Simulation summary

r²SCAN+rVV10 predicts that MgHSe in C2/m has an effective mass of holes at 6° to the bc-plane normal of 3.0 m0, a b-axis hole effective mass of 3.5 m0 and a hole eff. mass (6° from c) of 6.0 m0.